DFT results

Task: estimate the HSE06 ΔSCF on r2SCAN+rVV10 geometries result for a Ti atom (in C2H8NOTi; bonded to O and N, and to 2 O of the surface) of the adsorbed product of the step (O)2Ti(NMe2)2* + H2O → (O)2Ti(NMe2)(OH)* + HNMe2 (earlier: Ti(NMe2)4 binds at O-H and loses NMe2 as HNMe2, then the grafted group loses NMe2 as HNMe2 to another O-H) on hydroxylated anatase TiO2(001), with 4.7 terminal OH per nm² (coverage 0.78 per nm²) (remark: not checked against measurements; the real surface's full reconstruction is left out; one NMe2 had taken a further hydrogen beforehand, which the equation doesn't show; the product may have lower forms; less sure, as electrons probably drifted into a level that the hole pulls down; less sure for a transition metal in a compound).
Answer: core-level Ti 2p3/2 binding-energy shift (relative to Ti bonded to 4 N in gaseous Ti(NMe2)4) 2.89 eV